Computed values

Formula & Symmetry & Case & Functional & Remark & Result & observed \\
\hline
Cd4ZnTe5 & R3m & (01-120) surface & band alignment in G0W0 (on r²SCAN's bands) & - & ionisation energy by G0W0 at the most stable face 6.22 eV; electron affinity by G0W0 4.44 eV & - \\
NbSn & Pnma & (101) surface, slab: large & r2SCAN & - & adsorption energy of H by r2SCAN -0.83 eV; adsorption energy of N by r2SCAN -1.74 eV; adsorption energy of H less that of N by r2SCAN 0.909 eV & - \\
TiSnO4 & P-42_1m & - & r²SCAN+rVV10 & - & binding energy of a hydrogen-like acceptor 13.1 meV; orbital radius of a hydrogen-like acceptor 10.1 Å; binding energy of a hydrogen-like donor 10.9 meV; orbital radius of a hydrogen-like donor 12.0 Å; static permittivity that screens a point charge 55.4 & - \\
BiCu3S3 & P2_12_12_1 & - & HSE06 with spin-orbit coupling & - & excess of the least direct gap over the band gap by HSE06 with spin-orbit coupling 0.15 eV; narrowing of HSE06's band gap by spin-orbit coupling 0.40 eV & - \\
Sc5Ni2Bi & I4/mcm & - & r2SCAN & - & volume 20.7 Å³ per atom & - \\
Ta3W2 & I4/mmm & (112) surface & r2SCAN & - & work function 4.34 eV & - \\
Pd7TlGe2 & C2/m & - & r2SCAN & - & volume 15.7 Å³ per atom & - \\
ScTi2N2 & C2/m & - & r2SCAN & - & density 4.59 g/cm³; energy above competing phases 90 meV/atom; cohesive energy 6.25 eV/atom; states at Fermi level 0.48 per eV per atom & - \\
ScSbSe & P4/nmm & - & r2SCAN & - & energy of formation -1.24 eV per atom & - \\
Y4BeI5 & C2/m & - & r²SCAN+rVV10 & - & density 5.12 g/cm³; energy above competing phases -5 meV/atom; cohesive energy 4.01 eV/atom; states at Fermi level 0.31 per eV per atom & - \\
Bi2Si2O7 & C2/m & interstitial F & r²SCAN, against HSE06's band edges & - & defect's acceptor level, above the valence-band top 0.39 eV; defect's deepest level, from the nearer band edge 0.39 eV & - \\
Gd4SiTe3 & I4/mmm & - & r2SCAN & - & shear modulus 37 GPa; Young's modulus 92 GPa & - \\
Sc3Se & Cmcm & - & r²SCAN+rVV10 & the magnetic order is undecided & net moment 0.00 μB per atom & - \\
KNa3Al4Te6 & C2/m & - & r²SCAN+rVV10 & - & energy of formation -0.81 eV per atom & - \\
CaNiAl4 & Pmma & - & r2SCAN & - & net moment 0.00 μB per atom & - \\
Th2Al & I4/mcm & (101) surface & r²SCAN+rVV10 & - & work function 3.23 eV & - \\
Ta5GeSi2 & I4/mcm & - & r2SCAN & +2.19 eV on another face & adsorption energy of H less that of N by r2SCAN 1.76 eV & - \\
SmUN2 & P4/mmm & - & r2SCAN & - & shear modulus 110 GPa; Young's modulus 266 GPa & - \\
AlCl3 & C2/m & - & r2SCAN & - & net moment 0.00 μB per atom & - \\
Ca(OH)2 & P21/c & - & r2SCAN & - & density 2.59 g/cm³; energy above competing phases 20 meV/atom; cohesive energy 4.48 eV/atom & Ca(OH)2 (P-3m1): cohesive energy = 2097.9 kJ/mol (298.15 K, enthalpy of atomisation at 298 K); Ca(OH)2 (portlandite, P-3m1): density = 2.241 g/cm³ (from X-ray cell) \\
CaLaCuSi3 & Fmmm & - & r2SCAN & - & bulk modulus 83 GPa & - \\
Lu2ZrO5 & P1 & - & r2SCAN & - & density 8.30 g/cm³; energy above competing phases 30 meV/atom; cohesive energy 7.37 eV/atom & - \\
Rb2AgTaS4 & Fddd & - & r²SCAN+rVV10 & - & calculated least direct gap 2.81 eV & - \\
YScO2 & R-3m & - & r²SCAN+rVV10 & - & shear modulus 57 GPa; Young's modulus 149 GPa & - \\
LaNiAs & P6_3/mmc & - & r²SCAN+rVV10 & - & energy of formation -1.19 eV per atom & - \\
K3MoCl6 & P21/c & (10-1) surface & r²SCAN+U+rVV10 & - & surface energy 0.30 J/m² & - \\
Ag8Hg3Ge4WO16 & P1 & - & r2SCAN & - & bulk modulus 59 GPa & - \\
Sr6La2Al5Ta3O24 & R-3m & - & r²SCAN, with faces that a learned potential relaxed and DFT didn't & - & formation energy of a 5 nm particle, from slabs that a learned potential relaxed and DFT didn't -3.266 eV per atom & - \\
ZrSe5 & Cmcm & (041) surface & r²SCAN+D4 & - & surface energy 0.22 J/m² & - \\
Zr5AuSb3 & P6_3/mcm & spin-unpolarized & r2SCAN & - & density 8.72 g/cm³; cohesive energy 5.20 eV/atom; states at Fermi level 0.401 per eV per atom & - \\
Tc3FeGa4 & P4/mmm & - & r2SCAN & - & volume 13.9 Å³ per atom & - \\
Sr7Ti6Ir2MoO24 & P1 & - & r2SCAN & - & density 6.09 g/cm³; energy above competing phases 138 meV/atom; cohesive energy 6.16 eV/atom & - \\